InGaZnO<sub>4</sub> quenched into the amorphous state at 270 K ps⁻¹, O atom (bonded to 3 In and 1 Zn; 3.18 Å from the defect) at an O vacancy holding one H (charge +1; as H on metal; the missing O was bonded to 1 In, 1 Ga and 2 Zn; nearest metals Ga at 1.9 Å, Zn at 2.0 Å, In at 2.1 Å, Zn at 2.6 Å and Ga at 3.5 Å)
functional: r²SCAN
remark: such values missed their lab check; a learned potential made the glass
NQCC C_Q for ¹⁷O: 2.58 MHz
EFG asymmetry parameter η: 0.36